DFT results

Compound, System, Functional, Remark, "Initial-state part of the Co 2p3/2 shift (relative to Co bonded to 5 C and Co in gaseous CCTBA, after adding the adsorbate-free surface's work function) [eV]"
"O-covered Ir(111) (0.25 ML, fcc sites, 2×2)", "Co atom (in C10H10Co2O4; bonded to 3 C and Co, and to 4 Ir of the surface) of reacted dicobalt hexacarbonyl tert-butylacetylene (split into C10H10Co2O4 (on Ir), CO (on Ir and O) and CO2 (with O from the slab, with no bond to the surface)), coverage 0.98 per nm²", r²SCAN ΔSCF on r²SCAN+rVV10 geometries, not checked against measurements; other products may be lower; less sure for a transition metal in a compound, 0.01